Simulation summary

RuO4 adsorbed on bare Ir(111), coverage 0.98 per nm², intact | r2SCAN+rVV10 (remark: at best metastable, as a reacted form is lower in r2SCAN+rVV10) | shortest interfacial Ru-Ir bond, adsorbate Ru to substrate Ir: 2.56 angstrom | shortest interfacial O-Ir bond, adsorbate O to substrate Ir: 1.89 angstrom | largest adsorption-induced change in Ru-O bond length: 0.241 angstrom